zinc-blende ZnS in F-43m by r2SCAN (remark: no self-trapped carrier was found) -> self-trapped hole (STH) binding energy 0.00 eV
Tl2Cu2SnTe4 in Fmm2 by r2SCAN (remark: no self-trapped carrier was found) -> self-trapped hole (STH) binding energy 0.00 eV
CdZn2O3 in Cmc21 by r2SCAN (remark: no self-trapped carrier was found) -> self-trapped hole (STH) binding energy 0.00 eV
Mg4ZnO5 in I4/m by r²SCAN+rVV10 -> self-trapped hole (STH) binding energy 0.48 eV, self-trapped hole (STH) level above E_v 1.16 eV